Q: What does DFT (r2SCAN) give for HfCd (No. 99)?
A: The bulk modulus is 88 GPa.

Task: estimate the DFT (r2SCAN) result for La2SnO5 (Pnma).
Answer: ρ 6.04 g/cm3, energy above the convex hull of competing phases 47 meV atom⁻¹ and cohesive energy of the solid 6.20 eV/atom

Task: estimate the DFT (r2SCAN) result for Co2Pt5Cu2 (No. 164) (remark: the magnetic order is undecided).
Answer: largest site-resolved magnetic moment 2.11 μ_B, μ_0M_s 0.00 T, magnitude of the spin polarization at the Fermi level 0.00 % and energy of the lowest non-ferromagnetic order relative to the ferromagnetic state 0.0 meV per magnetic atom

Q: What does DFT (r2SCAN) give for GaPaSe4 (No. 125)?
A: The average volume per atom is 26.6 Å^3/atom.

Q: What does r2SCAN+rVV10 give for Rb5Ga12Ge14As8 (No. 216)?
A: The computed electronic band gap is 0.00 eV.

Task: estimate the DFT (r2SCAN) result for Bi4O9 (No. 166).
Answer: elastic shear modulus 36 GPa and tensile modulus 95 GPa

Q: What does hybrid DFT (HSE06) give for CdZnBe2O4 (No. 7) (carriers: electrons) (remark: or more)?
A: The HSE06 minimum direct CB1–CB2 splitting near the CBM is 3 eV.

Task: estimate the DFT (r2SCAN) result for the (0001) surface of Hf2Zr2C3Bi2 (P-3m1).
Answer: surface formation energy 0.05 J m⁻²

Task: estimate the r2SCAN+rVV10 result for ordered Pd2In0.5Al0.5 (No. 11).
Answer: formation enthalpy -0.69 eV/atom

Task: estimate the a learned potential, on a structure that the potential relaxed and DFT didn't result for Sr2Sc14Hf13Nb3N32 (R-3m).
Answer: V_MLIP (MLIP-relaxed geometry, not DFT-relaxed) 11.57 Å^3/atom, MLFF formation energy E_form of the MLFF-optimised structure without DFT re-optimisation -1.877 eV/atom and MLIP energy above competing phases (MLIP-relaxed structure, no DFT relaxation) 75 meV atom⁻¹

Task: estimate the DFT (r2SCAN) result for Pd4Se (No. 114).
Answer: average volume per atom 15.8 Å^3/atom

Task: estimate the RPBE result for the (001) surface plane of Ti3WGe4Sb4 (No. 99) (slab: large).
Answer: RPBE adsorption energy of H -0.11 eV, *OH adsorption energy ΔE from RPBE 0.18 eV and RPBE adsorption energy difference ΔE_H − ΔE_OH -0.29 eV

Task: estimate the DFT (r2SCAN) result for Ra4TiO6 (C2/m).
Answer: elastic shear modulus 35 GPa and tensile modulus 90 GPa

Task: estimate the DFT (r2SCAN) result for Zr2SnO5 (P21).
Answer: net magnetization 0.00 Bohr magnetons per atom

Task: estimate the r2SCAN+U result for Mg7Fe2O9 (No. 12).
Answer: net magnetization 0.00 Bohr magnetons per atom

Q: What does DFT (r2SCAN) give for the (001) surface plane of Ag23RhSnSb7O32 (No. 5) (remark: perhaps lowered by a distortion)?
A: The surface formation energy is 0.75 J m⁻².